First-principles data

BPt6Zr2 (Fm-3m, no. 225) was studied in PBEsol (remark: doubtful: the cell is unstable against strain in DFT), where its elastic stiffness c11 equals 278.4 GPa, its elastic stiffness c12 equals 214.8 GPa and its elastic stiffness c44 equals -261.7 GPa. PdPtSi4 (R-3m, no. 166) was studied in PET-OMat-S (machine-learned potential), where its elastic stiffness c11 equals 135.3 GPa, its elastic stiffness c12 equals 146.1 GPa, its elastic stiffness c13 equals 131.8 GPa, its elastic stiffness c33 equals 145.7 GPa and its elastic stiffness c44 equals 5.87 GPa. H5Na2Sc (P4/mmm, no. 123) was studied in PBEsol (remark: doubtful: the cell is unstable against strain in DFT), where its elastic stiffness c11 equals 36.50 GPa, its elastic stiffness c12 equals 1.55 GPa, its elastic stiffness c13 equals 2.61 GPa, its elastic stiffness c33 equals 83.92 GPa and its elastic stiffness c44 equals -26.73 GPa. La (Im-3m) was studied in PET-OMat-S (machine-learned potential) (remark: doubtful: the cell is unstable against strain in DFT), where its elastic stiffness c11 equals -26.46 GPa, its elastic stiffness c12 equals 45.76 GPa and its elastic stiffness c44 equals 7.84 GPa. In the lab, it shows a C44 of 10 GPa (bcc, bcc phase, stabilised by temperature). HfNb9 (P4/mmm, no. 123) was studied in MACE-MPA-0 (machine-learned potential), where its elastic stiffness c11 equals 206.9 GPa, its elastic stiffness c12 equals 111.1 GPa, its elastic stiffness c13 equals 123.6 GPa, its elastic stiffness c33 equals 240.8 GPa and its elastic stiffness c44 equals -17.26 GPa. Within MACE-MPA-0 (machine-learned potential), InNiPd3Sb (P3m1, no. 156) is found to have an elastic stiffness c11 of 158.6 GPa, an elastic stiffness c12 of 144.6 GPa, an elastic stiffness c13 of 66.45 GPa, an elastic stiffness c33 of 182.1 GPa and an elastic stiffness c44 of 11.15 GPa. AlAs2N2Sb3 (P3m1, no. 156) was studied in MACE-MPA-0 (machine-learned potential) (remark: doubtful: the cell is unstable against strain in DFT), where its elastic stiffness c11 equals 73.48 GPa, its elastic stiffness c12 equals 38.90 GPa, its elastic stiffness c13 equals 15.38 GPa, its elastic stiffness c33 equals 57.06 GPa and its elastic stiffness c44 equals -11.11 GPa. Co3Ru5 (Im-3m, no. 229) was studied in PET-OMat-S (machine-learned potential) (remark: doubtful: the cell is unstable against strain in DFT), where its elastic stiffness c11 equals 142.0 GPa, its elastic stiffness c12 equals 250.6 GPa and its elastic stiffness c44 equals 141.2 GPa.